Task: estimate the r²SCAN result for Nb3W2Mo in Cmmm.
Answer: absorption of a small sphere in water (400 to 700 nm) 12 μm²/μm³ and absorption of a small sphere in water (700 to 1350 nm) 3.9 μm²/μm³

Q: What does r²SCAN give for BaNbRuAs₂ in I-4m2?
A: The absorption of a small sphere in water (400 to 700 nm) is 14 μm²/μm³ and the absorption of a small sphere in water (700 to 1350 nm) is 6.3 μm²/μm³.

Task: estimate the r²SCAN result for Ti₂W in I4/mmm.
Answer: absorption of a small sphere in water (400 to 700 nm) 13 μm²/μm³ and absorption of a small sphere in water (700 to 1350 nm) 4.8 μm²/μm³

Q: What does r²SCAN give for Zr₃CN₂ in Immm?
A: The absorption of a small sphere in water (400 to 700 nm) is 39 μm²/μm³ and the absorption of a small sphere in water (700 to 1350 nm) is 2.8 μm²/μm³.

Q: What does r²SCAN give for SrMg₁₁Rh in C2/m?
A: The absorption of a small sphere in water (400 to 700 nm) is 16 μm²/μm³ and the absorption of a small sphere in water (700 to 1350 nm) is 3.2 μm²/μm³.

Task: estimate the r²SCAN result for Ba₂Ag₃In₂ in Cmcm.
Answer: absorption of a small sphere in water (400 to 700 nm) 19 μm²/μm³ and absorption of a small sphere in water (700 to 1350 nm) 6.9 μm²/μm³

Task: estimate the r²SCAN result for Cu₂TiAl in Fm-3m.
Answer: absorption of a small sphere in water (400 to 700 nm) 16 μm²/μm³ and absorption of a small sphere in water (700 to 1350 nm) 6.7 μm²/μm³

Task: estimate the r²SCAN result for Y5Sc4 in P63/mcm.
Answer: absorption of a small sphere in water (400 to 700 nm) 19 μm²/μm³ and absorption of a small sphere in water (700 to 1350 nm) 6.2 μm²/μm³

Task: estimate the r²SCAN result for UIrSi₃ in I4mm.
Answer: absorption of a small sphere in water (400 to 700 nm) 10 μm²/μm³ and absorption of a small sphere in water (700 to 1350 nm) 4.8 μm²/μm³

Task: estimate the r²SCAN result for Mg₂Zn₃Ga₈ in C2/m.
Answer: absorption of a small sphere in water (400 to 700 nm) 7.0 μm²/μm³ and absorption of a small sphere in water (700 to 1350 nm) 2.4 μm²/μm³

Q: What does r²SCAN give for LiCoAs in P4/nmm?
A: The absorption of a small sphere in water (400 to 700 nm) is 18 μm²/μm³ and the absorption of a small sphere in water (700 to 1350 nm) is 8.4 μm²/μm³.

Q: What does r²SCAN give for Zr₂TaIr₃ in Immm?
A: The absorption of a small sphere in water (400 to 700 nm) is 9.2 μm²/μm³ and the absorption of a small sphere in water (700 to 1350 nm) is 4.2 μm²/μm³.

Q: What does r2SCAN+rVV10 give for La₂MgCoTe in P4/mmm?
A: The absorption of a small sphere in water (400 to 700 nm) is 14 μm²/μm³ and the absorption of a small sphere in water (700 to 1350 nm) is 8.9 μm²/μm³.

Q: What does r²SCAN give for Y2ScZnO in P4/mmm?
A: The absorption of a small sphere in water (400 to 700 nm) is 20 μm²/μm³ and the absorption of a small sphere in water (700 to 1350 nm) is 4.4 μm²/μm³.

Q: What does r²SCAN give for Y3Zn8 in Immm?
A: The absorption of a small sphere in water (400 to 700 nm) is 27 μm²/μm³ and the absorption of a small sphere in water (700 to 1350 nm) is 4.6 μm²/μm³.

Q: What does r²SCAN give for SrRu₂Al₉ in P6/mmm?
A: The absorption of a small sphere in water (400 to 700 nm) is 10 μm²/μm³ and the absorption of a small sphere in water (700 to 1350 nm) is 7.0 μm²/μm³.